Calculated properties

SrLa5Au6 (space group Cmmm), (100) surface, 7.9 Å film / MACE-MPA-0 (machine-learned potential) / surface energy 0.62 J/m2
ordered InAs0.2Sb0.8 (space group I-4), (100) surface, 5.1 Å slab / GGA-PBEsol / surface energy 0.67 J/m2
NiS2 (space group Pnnm), (100) surface, 13.6 Å film / SOGGA (remark: doubtful: it includes the strain energy of another functional's geometry) / surface energy 0.77 J/m2
TaPt (space group Pmma), (001) surface, 10.0 Å slab / r2SCAN meta-GGA / surface energy 2.46 J/m2
MgZn3Se3Te (space group P3m1), (11-20) surface, 6.2 Å slab / GGA-PBEsol / surface energy 0.36 J/m2
KSnH (space group Ama2), (100) surface, 14.0 Å slab / SCAN (remark: doubtful: it includes the strain energy of another functional's geometry) / surface energy 0.46 J/m2
Hg2Zn3S2Te3 (space group Imm2), (010) surface, 8.5 Å slab / PET-OMat-S+D3(BJ) (machine-learned potential) / surface energy 0.35 J/m2
ordered Sn0.5Ge0.5O2 (space group Pmmm), (100) surface, 7.6 Å slab / DFT-LDA (remark: doubtful: it includes the strain energy of another functional's geometry) / surface energy 2.16 J/m2
Mg2Sc2Ag3 (space group R-3m), (10-11) surface, 8.1 Å slab / BLYP (remark: doubtful: it includes the strain energy of another functional's geometry) / surface energy 0.92 J/m2
TlSe-type thallium indium ditelluride, (101) surface, 5.4 Å slab / rev-vdW-DF2 (remark: doubtful: it includes the strain energy of another functional's geometry) / surface energy 0.32 J/m2
SrLaAg2Ge2 (space group P-3m1), (11-20) surface, 4.5 Å film / HSE06 hybrid DFT (remark: doubtful: it includes the strain energy of another functional's geometry) / surface energy 0.92 J/m2
Pd3AsSe (space group C2/m), (001) surface, 12.8 Å slab / HSE06 hybrid DFT (remark: doubtful: it includes the strain energy of another functional's geometry) / surface energy 0.46 J/m2
Hf2S3 (space group C2/m), (010) surface, 10.6 Å slab / GGA-PBEsol / surface energy 0.80 J/m2
lanthanum lutetium oxide (space group R-3), (10-11) surface, 9.6 Å slab / GGA-PBEsol / surface energy 1.26 J/m2
ZrTiCu (space group P4/nmm), (100) surface, 7.6 Å slab / HSE06 hybrid DFT (remark: doubtful: it includes the strain energy of another functional's geometry) / surface energy 2.08 J/m2
CaMgAuAl (space group C2/m), (001) surface, 7.6 Å slab / HSE06 hybrid DFT (remark: doubtful: it includes the strain energy of another functional's geometry) / surface energy 0.91 J/m2
Sc2ZrPd3 (space group P4/mmm), (110) surface, 4.6 Å slab / GGA-PBEsol / surface energy 1.37 J/m2
ZrIrAs (space group Imm2), (100) surface, 6.2 Å slab / r²SCAN+rVV10 (remark: doubtful: it includes the strain energy of another functional's geometry) / surface energy 1.96 J/m2
Mg2Sc2MnS6 (space group C2/m), (110) surface, 15.7 Å film / HSE06 hybrid DFT / surface energy 0.75 J/m2
Pt2Pd (space group I4/mmm), (110) surface, 7.8 Å slab / MS-B86bl (remark: doubtful: it includes the strain energy of another functional's geometry) / surface energy 1.94 J/m2
RuIr4 (space group I4/m), (110) surface, 4.3 Å slab / MACE-MPA-0 (machine-learned potential) / surface energy 3.13 J/m2
SrCu3Ge2 (space group C2/m), (110) surface, 7.8 Å slab / GGA-PBEsol / surface energy 1.16 J/m2
Pd2Au3Sn2 (space group C2/m), (010) surface, 5.2 Å film / PET-OMat-S (machine-learned potential) / surface energy 0.85 J/m2
Pd2Ni3 (space group R-3m), (10-11) surface, 6.8 Å slab / r²SCAN+rVV10 (remark: doubtful: it includes the strain energy of another functional's geometry) / surface energy 2.20 J/m2